First-principles data

| crystal | symmetry | system | functional | remark | result |
|---|---|---|---|---|---|
| Pd2HgPb | Fm-3m | - | DFT (r2SCAN) | - | formation energy from the elements -0.20 eV atom⁻¹ |
| HfPI | Pmmn | - | HSE06+D3 | - | formation energy from the elements -1.04 eV atom⁻¹ |
| Cs2Pd3Bi3 | P21/m | - | the learned potential PET-MAD, at its own relaxed structure and not DFT's | - | MLIP-relaxed volume 35.21 Å³ per atom; E_f (MLIP energies, MLIP-relaxed geometries) -0.382 eV atom⁻¹; formation energy with respect to competing phases, with relaxations and energies from the same ML interatomic potential 49 meV per atom |
| CaBeSi | P63/mmc | - | DFT (r2SCAN) | - | crystal density 2.25 g/cm3; DOS at E_F 0.21 per eV per atom |
| ErSeI | Pmmn | - | vdW-DF-cx | 4f moments left out | magnetic moment per atom 0.00 μ_B/atom |
| Ni3CdInS2 | R-3m | pair: Cd In | PET-OMATPES, in a cluster expansion on structures that the potential relaxed and DFT didn't | - | order–disorder temperature T_OD from a cluster expansion (CE) of ML-potential energies 460 K; onset temperature of the fully disordered phase (ML-potential cluster expansion) 2960 K; cluster-expansion antisite content at 1000 K based on a machine-learning force field 35.1 %; ordering energy ΔE_ord (CE trained on ML potential energies) 8 meV per atom |
| WOI3 | Immm | - | r2SCAN+rVV10 | - | crystal density 6.41 g/cm3; energy of cohesion 3.88 eV atom⁻¹ |
| V2Fe4H | P4/mmm | - | DFT (r2SCAN) | - | maximum local moment m_max 2.50 μB; spontaneous magnetization 1.12 T; modulus of the electron spin polarization P(E_F) 5 % |
| CsCu2S2 | I4/mmm | - | phonons alone in PBEsol, at 300 K | - | electron mean free path λ (300 K) 5.8 nm |
| Li6HgBi | P-6m2 | - | r2SCAN+rVV10 | - | mean atomic volume 20.3 Å³ per atom |
| KLiHgS2 | P3m1 | - | DFT (r2SCAN) | - | electron density-of-states effective mass 0.19 m₀; lightest principal electron mass 0.16 m₀; m*_e along the heaviest axis 0.31 m₀; energy of the next band above the CBM at the same k-point, relative to the CBM 3.54 eV; hole density-of-states effective mass 2.13 m₀; smallest principal effective mass of holes 0.90 m₀ |
| Zr(SCN)2S | P-1 | - | r2SCAN, of the electrons alone, at long wavelengths | - | birefringence Δn 0.492; index of refraction 2.235 |
| RbBaAs | P63/mmc | - | r2SCAN+rVV10 | - | magnetic moment per atom 0.00 μ_B/atom |
| NaBiSn2Te4 | R-3m | - | r2SCAN+rVV10 | - | formation energy from the elements -0.46 eV atom⁻¹ |
| RbAsTe2 | R-3m | - | DFT (r2SCAN) | - | mean atomic volume 34.0 Å³ per atom |
| CuNbSe2 | P63mc | - | r2SCAN+rVV10 | - | mean atomic volume 18.6 Å³ per atom |
| YCuSi | P-6m2 | - | phonons alone in PBEsol, at 300 K | - | electron mean free path λ (300 K) 5.8 nm |
| Cu2FeGaS4 | I-4 | - | r2SCAN+rVV10 | - | crystal density 4.34 g/cm3; ΔE vs. competing phases 20 meV per atom; energy of cohesion 4.17 eV atom⁻¹ |
| TiGeO3 | R-3 | - | hybrid DFT (HSE06) | - | calculated bandgap 2.07 eV |
| Li2CaTiO4 | I-42m | - | DFT (r2SCAN) | - | formation energy from the elements -2.93 eV atom⁻¹ |
| BaCdBiP | P4/nmm | - | r2SCAN+rVV10 | - | magnetic moment per atom 0.00 μ_B/atom |
| Li2BeSi | P63mc | - | DFT (r2SCAN) | - | calculated bandgap 0.00 eV |
| LaScH6 | R-3 | - | r2SCANh | - | formation energy from the elements -0.52 eV atom⁻¹ |
| Li2Pt | P-3m1 | - | DFT (r2SCAN) | - | crystal density 8.66 g/cm3; ΔE vs. competing phases -53 meV per atom; energy of cohesion 3.50 eV atom⁻¹; DOS at E_F 0.22 per eV per atom |
| NaGeIO6 | P312 | - | DFT (r2SCAN) | - | crystal density 4.72 g/cm3; ΔE vs. competing phases 11 meV per atom; energy of cohesion 3.71 eV atom⁻¹ |
| CaIBr | P21/c | - | r2SCAN+rVV10 | - | magnetic moment per atom 0.00 μ_B/atom |
| SrTa2O6 | P-31m | no spin | DFT (r2SCAN) | - | formation energy from the elements -3.26 eV atom⁻¹ |
| Bi2GeTeSe3 | R3m | - | DFT (r2SCAN) | - | ε_inf 21.70 |
| Na2TiBr6 | P-31m | - | hybrid DFT (HSE06) | - | calculated bandgap 2.52 eV |
| BeCO3·H2O | P1 | - | hybrid DFT (HSE06) | - | calculated bandgap 7.45 eV |
| NaTaB2O6 | Pmn21 | - | DFT (r2SCAN) | - | formation energy from the elements -2.71 eV atom⁻¹ |
| Sr2ScTaO6 | P21/c | - | DFT (r2SCAN) | without LO-TO splitting | maximum zone-center phonon frequency (no LO-TO splitting) 832 cm⁻¹ |